DFT results

* C14 Laves phase Os2Gd, neutral vacancy on the Os sublattice (site 2 of 2), 36-atom host supercell, Gd-rich regime: DFT-PBEsol formation energy 1.66 eV
* Ti4Zr [I4/m]: DFT-PBEsol formation energy 0.06 eV per atom
* GaAuZr [Pnma], (001) face, 11.8 Å thick film: HISS work function 4.11 eV
* Al5P4Sb [Cm]: hybrid DFT (HSE06) computed widest gap near the Fermi level 1.252 eV, computed gap between filled and empty levels 1.252 eV
* Mo2KRb5Se8 [P-42m]: DFT (r2SCAN) computed band gap 0.00 eV
* RbTlI2 [R3m], (11-20) surface, 14.7 Å film: vdW-DF-cx ionization energy 5.23 eV
* Ni3CuAl4 [Im-3m], neutral Al vacancy, 32-atom cell, from the pure elements: vdW-DF2 (remark: doubtful: it includes the strain energy of another functional's geometry) formation energy 1.01 eV
* V3C2 [R-3c], (0001) face, 6.8 Å thick film: DFT (r2SCAN) work function 5.36 eV
* LaLuO2 [R-3m], neutral vacancy on the O sublattice, 28-atom supercell: DFT (r2SCAN) density of states within about 0.4 eV of the Fermi level 0.247 states/eV per atom
* AuCuMg8O10 [P4/m]: DFT (r2SCAN) volume 9.7 Å³ per atom
* Ba3W2O9 [R-3c], Se substituting for W, 1 in 4: hybrid DFT (HSE06) (remark: doubtful) substitution energy 6.67 eV
* Zn3Mg2S4Se [Cm], neutral vacancy on the Zn sublattice (next to 3 S and 1 Se), 30-atom simulation cell, with respect to the elemental phases: SOGGA11 (remark: doubtful: it includes the strain energy of another functional's geometry) formation energy 3.97 eV
* Ga3AlN2P2 [Amm2], Ge substituting for Ga (site 1 of 2), 1 in 18: hybrid DFT (HSE06) substitution energy 1.19 eV
* Zn2Ni4Y2La [C2/m], (010) face, 8.2 Å thick film: DFT (r2SCAN) mean distance to the nearest neighbour 2.497 Å, distance between the film's outermost nuclei 6.599 Å, shortest distance between two atoms 2.381 Å
* HfNi2Si [Pmma]: SevenNet-l3i5 (machine-learned potential) volume 13.5 Å³ per atom
* Ge4TeSe3 [Pm-3m]: r2SCAN+rVV10 formation energy -0.10 eV per atom
* Y2FeGa6, (111) film, about 15 Å thick (on the ordered crystal's own axes): DFT (LDA) work function 4.19 eV
* CuY2Te [Cmcm], (110) face, 7.9 Å thick film: hybrid DFT (HSE06) (remark: doubtful: it includes the strain energy of another functional's geometry) surface energy 1.06 J/m²
* Hg3Cd4Te7 [C2], Al-for-Cd substitution (site 3 of 4), site fraction 1/8: DFT-PBEsol substitution energy 0.78 eV
* Zn3Ni7 [C2/m], (110) face, 10.3 Å thick film: hybrid DFT (HSE06) magnetic moment 0.39 μB per atom
* Co2Pd3Ni [P3m1], (11-20) surface, 5.3 Å film: DFT (r2SCAN) density of states within about 0.2 eV of the Fermi level 0.979 states/eV per atom, spin polarisation near the Fermi level -52.99 %, largest spin moment on one atom 2.186 μB
* AlPtCa [Pbcm], (010) face, 3.8 Å thick film: rev-vdW-DF2 (remark: doubtful) work function 3.54 eV
* Nb2CaO6 [C2/m], (010) face, 5.7 Å thick film: hybrid DFT (HSE06) mean distance to the nearest neighbour 1.882 Å, distance between the film's outermost nuclei 4.768 Å, shortest distance between two atoms 1.742 Å
* La3Te2S [P-3m1], Br-for-Te substitution, site fraction 1/8: HISS density of states within about 0.4 eV of the Fermi level 0.506 states/eV per atom